Cs2SrV4O12 [P4/mmm, No. 123]
functional: PW91
effective mass of electrons: 2.29 mₑ

CrRuCl6 [R3, No. 146]
functional: rev-vdW-DF2
E_form: -0.96 eV per atom

SrCdPb2S6 [I-42m, No. 121]
functional: SevenNet-l3i5 (machine-learned potential)
remark: without LO-TO splitting
highest phonon wavenumber at q = 0 (without LO–TO splitting): 550 cm⁻¹

SiO2 [Pna2_1, No. 33]
functional: DFT (PBE)
E_form: -2.81 eV per atom
experiment: SiO2 (phase not stated): formation enthalpy -910.7 kJ/mol (298 K)

Hf2VTiO8 [C222, No. 21]
functional: DFT (PBEsol)
total magnetic moment per atom: 0.08 μ_B/atom

Sc5InN6 [P2/m, No. 10]
functional: HSE03
calculated band-gap energy: 1.34 eV

LaYCr2O6 [R3, No. 146], uniaxial strain ∥ [0001]: +1%
functional: DFT (PBEsol)
calculated band-gap energy: 1.50 eV

ordered W0.25Mo0.75Se0.5Te1.5 [P3m1, No. 156]
functional: rev-vdW-DF2
cell parameter a: 3.485 Å
cell length c: 27.71 Å
crystallographic density D_x: 7.950 g cm⁻³
mean nearest-neighbour distance: 2.677 Å

CaCl2 [Fm-3m, No. 225], applied [110]–[001] shear of +3.38%
functional: HSE06@PBE
calculated minimum direct energy gap: 6.417 eV
experiment: unstrained CaCl2 (Pnnm): band gap 10.5 eV (single crystal, XPS and quantum yield)

InB3As4 [P-43m]
functional: r2SCAN meta-GGA
crystallographic density D_x: 5.411 g cm⁻³
mean nearest-neighbour distance: 2.206 Å
cell parameter a: 5.157 Å
average distance from the B site to its 4 nearest neighbors: 2.172 Å

PtNi3Si4 [Pm, No. 6], +1.5% isotropic strain within the (001) plane
functional: DFT (PBEsol)
average volume per atom: 12.8 Å3/atom

Cs2CuCr3F12 [R-3m, No. 166]
functional: PBE+U
average volume per atom: 16.6 Å3/atom